Calculated properties

crystal; system; theory; remark; result
lanthanum interstitial in amorphous Al2O3; Fermi level at mid-gap; HSE06 on r2SCAN geometries; "not checked against measurements; a learned potential made the glass"; most stable charge state 3 e
Si–N bond cleavage by HF together with H3O⁺ in the silicon nitride cluster model Si(NHSiH3)2F-NHSiH3 in aqueous solution; 3 further explicit waters, etchant at 1 mol/L, its parts already together, associative path; DLPNO-CCSD(T)/CBS//B3LYP-D4 plus ωB97M-V/SMD solvation; "this method missed its lab check; ωB97M-V's Si-N barriers are far below those from measured etch rates"; "Gibbs energy barrier at 25 °C (largest rise from the reactants or any minimum reached first) 35.9 kJ/mol; log10 of the Eyring rate per bond in s⁻¹ (25 °C, 1 mol/L of preassociated etchant) 6.5"